crystal & space group & case & functional & strain normal to the (0001) plane [%] \\
\hline
LaPrZn6Si4 & P6/mmm & +1.2% biaxial strain in the (0001) plane & GGA-PBEsol & -1.025 \\
EuAg5 & P6/mmm & biaxially strained by +0.5% in the (0001) plane & GGA-PBE & -0.416 \\
2H-gallium antimonide & - & biaxially strained by +3.6% in the (0001) plane & GGA-PBEsol & -1.466 \\
Pt3Se4Te2 & P-3m1 & biaxially strained by +0.75% in the (0001) plane & PBE+D3(BJ) & -0.978 \\
ordered W0.5Mo0.5S2 & P-6m2 & biaxially strained by +3% in the (0001) plane & PBE+D3(BJ) & -0.951 \\
TiNbV2N4 & P3m1 & biaxially strained by -3% in the (0001) plane & GGA-PBEsol & 1.269 \\
LiZr4N4Cl4 & R-3m & +0.75% biaxial strain in the (0001) plane & PBE+D3(BJ) & -0.531 \\
Zr2CN & R-3m & +1.5% biaxial strain in the (0001) plane & GGA-PBEsol & -0.963 \\